At the DFT-PBEsol level, GaFe2Ge in Fm-3m, No. 225 shows a bulk modulus of 209 GPa.